formula; space group; method; result
C12H11NO3; P-1; r²SCAN+rVV10; "average Bader volume of C 9.3 Å^3; average Bader volume of H 5.9 Å^3; average Bader volume of O 16.6 Å^3; average Bader volume of N 13.2 Å^3"
Ca₂NiIn₃; Pmm2, orthorhombic; r2SCAN meta-GGA; "average Bader volume of Ca 14.8 Å^3; average Bader volume of Ni 23.2 Å^3; average Bader volume of In 31.5 Å^3"
Ba₃Sb₄O; P2₁/c, monoclinic; r²SCAN+rVV10; "average Bader volume of Ba 28.8 Å^3; average Bader volume of Sb 41.2 Å^3; average Bader volume of O 18.3 Å^3"
Sr₂PbPtO₆; P2₁/c, monoclinic; r2SCAN meta-GGA; "average Bader volume of Sr 15.9 Å^3; average Bader volume of Pb 13.8 Å^3; average Bader volume of Pt 12.5 Å^3; average Bader volume of O 13.0 Å^3"
Cr₂SbS₂; P2₁/m, monoclinic; r2SCAN meta-GGA; "average Bader volume of Cr 10.7 Å^3; average Bader volume of Sb 28.3 Å^3; average Bader volume of S 24.8 Å^3"
LaPd₃Sb₂; C2/m, monoclinic; r2SCAN meta-GGA; "average Bader volume of La 22.6 Å^3; average Bader volume of Pd 19.8 Å^3; average Bader volume of Sb 22.9 Å^3"
ordered AuTe₁.₅Se₀.₅; P1̄, triclinic; r²SCAN+rVV10; "average Bader volume of Au 22.6 Å^3; average Bader volume of Te 27.6 Å^3; average Bader volume of Se 24.4 Å^3"
AgBiS2; R-3m; r2SCAN meta-GGA; "average Bader volume of Ag 18.9 Å^3; average Bader volume of Bi 21.7 Å^3; average Bader volume of S 24.2 Å^3"
Ti3Ta3Ge4; Amm2; r2SCAN meta-GGA; "average Bader volume of Ti 10.7 Å^3; average Bader volume of Ta 17.7 Å^3; average Bader volume of Ge 19.0 Å^3"
Sn₃SbTe₂; I4mm, tetragonal; r²SCAN+rVV10; "average Bader volume of Sn 25.8 Å^3; average Bader volume of Sb 33.7 Å^3; average Bader volume of Te 36.2 Å^3"
Y₃Ni₆Al₂; Im3̄m, cubic; r2SCAN meta-GGA; "average Bader volume of Y 16.6 Å^3; average Bader volume of Ni 16.8 Å^3; average Bader volume of Al 11.6 Å^3"
Rh4Pt; Immm; r2SCAN meta-GGA; "average Bader volume of Rh 13.6 Å^3; average Bader volume of Pt 15.6 Å^3"